Simulation summary

A (001) film of Pd2Ni (about 12 Å thick ({110} on the underlying cubic axes), with Pt for the outermost Pd) was studied in mBEEF, where its vacuum work function equals 5.18 eV. Cu substituting for Fe in Fe3Ge in Pm-3m (1 in 24) was studied in r²SCAN+rVV10, where its DOS near EF (about ±0.4 eV) equals 0.468 states/eV per atom, its spin polarization P close to the Fermi level equals -11.92 %, its total spin magnetic moment of the cell equals 60.09 Bohr magnetons and its maximum local spin moment equals 2.761 Bohr magnetons.